With rev-vdW-DF2//r2SCAN+rVV10, we obtain for the ligand transfer F* + Ga(NMe2)3 → NMe2* + GaF(NMe2)2, which hands NMe2 to a top Al atom (originally bonded to 6 F) on α-AlF$_{3}$(01$\bar{1}$2) at its sixfold-coordinated site (1.92 nm² cell) (remark: r2SCAN+rVV10 missed its lab check on barriers; the saddle may be that of another motion) a forward activation barrier starting from the adsorbed reactant of 1.77 eV, a relative energy of the transition state, with the separated reactants as zero of -1.10 eV, a reverse activation energy from the adsorbed products of 0.76 eV and a max_(i<j) (E$_{j}$ − E$_{i}$) along the reaction path, including desorption of 3.39 eV. With HSE06 on r2SCAN geometries, we obtain for an O atom (bonded to 4 In; 3.04 Å from the defect) at an O vacancy holding one H (charge +1; as H on metal; the missing O was bonded to 4 In; nearest metals In at 1.9 Å, In at 2.3 Å, In at 2.6 Å, In at 2.8 Å and In at 3.3 Å) in amorphous indium gallium oxide with an atomic In:Ga ratio of 3:1 (remark: such values missed their lab check; a learned potential made the glass) a ¹⁷O quadrupolar coupling constant C_Q of 2.60 MHz. With DFT-PBEsol, we obtain for S substituting for Mo at the coincidence interface of tetragonal MoSi$_{2}$(110) with TiN(001) (one solute atom per 1.06 nm², matched at 6:12 surface cells, rotated by 1.7°, TiN strained by 2.7% and -3.8%) (remark: the same calculation in r2SCAN missed its lab check; an idealized interface, with no sites tried inside the TiN) a Rice-Wang change in work of separation per solute atom, solute on the TiN fracture surface (negative if embrittling) of -0.46 eV. Calculations on the etch step *InF3 + *O + HF(g) + H2O(g) → *InF3-F + *O-H + H2O(g) (HF splitting its H-F bond over InF3 and O, with H2O as the proton's relay) on bixbyite In$_{2}$O$_{3}$(111) with a fluorinated surface holding 10.1 F per nm² (at a site with one In that starts bonded to O at 2.09, O at 2.17, O at 2.29, F at 2.11, F at 2.16 and F at 2.24 Å, 1.78 nm² cell) with r2SCAN+rVV10 (remark: the surface has many forms, and lower ones may exist) yield a difference in outward supercell dipole between the transition state and the starting surface (TS minus surface) of 0.15 e Å.